Crystal	Symmetry	Functional	Permittivity at 633 nm (ε1)	Permittivity at 633 nm (ε2)
PtAg8Au2	Immm	r2SCAN meta-GGA	-12	9.5
VMn4Ga3	P4/mmm	r2SCAN meta-GGA	-0.85	21